Simulation summary

HISS run on oxygen vacancy with incorporated nitrogen near the interface of amorphous HfO2 on amorphous SiO2, model 2, 0.3 Å from interface 1 on the amorphous HfO2 side (remark: one site in one model; a metastable level in HSE06; the passivant doesn't stay bonded at the defect; a nearby site is lower; a lower state of another sort isn't counted; includes a wider rearrangement of the stack; its depth differs with its charge; the same calculation in HSE06 missed its lab check) finished: (+4/+3) charge transition level above the VBM of amorphous HfO2 = 1.88 eV
PBEsol ΔSCF on r2SCAN+rVV10 geometries run on bare Cu(111), F atom (in F5Mo; bonded to Mo, and to Cu of the surface; F-Mo 2.04 Å, F-surface Cu 2.09 Å; one of 2 alike) of the adsorbed product of the step MoF6 → MoF5* + F*, coverage 1.14 per nm² (remark: not checked against measurements; may be in another magnetic state; the product may have lower forms) finished: F 1s BE shift (after adding the work function of the surface without adsorbates, reference: F attached to Mo in MoF6 vapor) = -4.96 eV
transition-state theory on r2SCAN+rVV10 run on β-ZrF4(-111), ligand transfer F* + SnCl4 → Cl* + SnFCl3, which hands Cl to a top Zr atom (originally bonded to 6 F), 1.80 nm² cell (remark: this method missed its lab check on barriers; a lower path may exist; the products lie above the transition state; the saddle may be that of another motion) finished: log10 r (r in s⁻¹ per free site) from the gas phase at 1 Torr, 150 °C = -1.2, log10 r (r in s⁻¹ per free site) from the gas phase at 1 Torr, 250 °C = -0.9, log10 r (r in s⁻¹ per free site) from the gas phase at 1 Torr, 350 °C = -0.7, log10 of the kinetic constant in s⁻¹ for the adsorbed molecule passing over the barrier at 150 °C = 4.3, log10 of the kinetic constant in s⁻¹ for the adsorbed molecule passing over the barrier at 250 °C = 5.7, log10 of the kinetic constant in s⁻¹ for the adsorbed molecule passing over the barrier at 350 °C = 6.6
r2SCAN+rVV10//rev-vdW-DF2 run on SiF3CH3(ads) → SiF2CH3(ads) + F(ads) on CoSi2(110) with mixed Co/Si termination (remark: not checked against measurements) finished: ΔE of reaction with adsorbates at infinite separation = -0.22 eV